MACE-MPA-0 (machine-learned potential) gives CaFe2Al3 in P4/mmm (+2.25% shear strain between [110] and [001]) (remark: without LO-TO splitting) a top optical phonon of 281 cm⁻¹.